Calculated properties

PBEsol gives In2Pt (101) (I4/mcm, no. 140) (6.4 Å film) a surface energy of 0.92 J/m2.
r2SCAN+SOC gives Mo2W2Nb3 (10-11) (R-3m, no. 166) (7.7 Å film) (remark: doubtful: it includes the strain energy of another functional's geometry) a surface energy of 3.40 J/m2.
PET-MAD-S 1.6 (machine-learned potential) gives ordered InTe0.5S0.5 (110) (Pmn21, no. 31) (15.6 Å film) a surface energy of 0.33 J/m2.
r2SCAN predicts that Al2CuCo3 (11-20) (P3m1, no. 156) (6.5 Å film) (remark: doubtful) has a surface energy of 1.76 J/m2.
vdW-DF3-opt1 gives AlZn4 (10-11) (R-3m, no. 166) (9.6 Å film) (remark: doubtful: it includes the strain energy of another functional's geometry) a surface energy of 0.95 J/m2.
PBEsol gives WTiO5 (010) (Cm, no. 8) (5.7 Å film) a surface energy of 0.68 J/m2.
r2SCAN+SOC gives the (11-20) surface of Hf2GaC (R-3m) (4.9 Å film) (remark: doubtful: it includes the strain energy of another functional's geometry) a surface energy of 2.53 J/m2.
r2SCAN+D3(BJ)-ATM gives AgLa3O6 (110) (P2/m, no. 10) (9.5 Å film) (remark: doubtful: it includes the strain energy of another functional's geometry) a surface energy of 0.89 J/m2.
WC predicts that SnGaHf4N2 (11-20) (P-6m2, no. 187) (8.0 Å film) (remark: doubtful: it includes the strain energy of another functional's geometry) has a surface energy of 1.98 J/m2.
r2SCAN gives the (100) surface of V10Mo (C2/m) (5.3 Å film) a surface energy of 2.99 J/m2.
PET-OMat-S (machine-learned potential) gives Ga3InPAs3 (010) (P1, no. 1) (8.1 Å film) a surface energy of 0.51 J/m2.
r2SCAN+SOC gives the (001) surface of MgY6Ru5 (Immm) (7.2 Å film) (remark: doubtful: it includes the strain energy of another functional's geometry) a surface energy of 1.70 J/m2.
SG4 gives Al4Cu2Ti (11-20) (R3m, no. 160) (5.6 Å film) (remark: doubtful: it includes the strain energy of another functional's geometry) a surface energy of 1.44 J/m2.
PET-MAD-S 1.6 (machine-learned potential) predicts that HgNaRb2F6 (100) (I4/m, no. 87) (12.3 Å film) has a surface energy of 0.43 J/m2.
PET-MAD-S 1.6+D3(BJ) (machine-learned potential) gives the (10-10) surface of LiSbF6 (R-3) (4.5 Å film) a surface energy of 1.67 J/m2.
PBEsol gives the (100) surface of In2AlSb3 (Cmc21) (8.9 Å film) a surface energy of 0.46 J/m2.